Pb₃HgSSe₃ [Pm] / PET-OMAD-S (machine-learned potential) / ΔE_f -0.33 eV per atom
Pt3Ag5 [R-3m] / rMS-RPBEl / theoretical band gap 0.00 eV
In3Al2Ga2P2As5 [Cm] / hybrid DFT (HSE06) / theoretical band gap 1.47 eV
Li₂RhGa [F4̄3m], biaxially strained by +2.4% in the (001) plane, cell otherwise fixed / hybrid DFT (HSE06) / theoretical band gap 0.00 eV
C₅H₅FIN [P2₁/m] / HSE06+D3 / theoretical band gap 3.05 eV
HfPdSb [P6̄2m] / DFT (r2SCAN) / DOS within ~0.2 eV of E_F 0.737 states/eV per atom
RuNi6Cu [P4/mmm] / DFT (PBEsol) / incompressibility 236 GPa
ZrSiC₂ [P3m1], biaxially strained by +1.5% in the (0001) plane, cell otherwise fixed / DFT (r2SCAN) / directional harmonic mean hole mass ⟨1/m_h*⟩⁻¹ 0.409 m_e / strain energy 6.672 meV per atom / avg. in-plane stress (+ = tension) 5.254 GPa
CoInGe [P4/nmm] / WC / magnetization M 0.18 μ_B/atom
Cs₂KYBr₆ [Fm3̄m], +2.4% equibiaxial strain in (001) / hybrid DFT (HSE06) / theoretical band gap 5.35 eV
Ca₂LaNbO₆ [C2/m] / HSE06+BSE (remark: doubtful) / binding energy of the lowest zero-momentum exciton 0.984 eV / energy of the first bright exciton 4.262 eV / n(589 nm) with excitonic effects 2.133
NaLiAgF₆ [P3̄1c] / DFT (PBEsol) / theoretical band gap 0.00 eV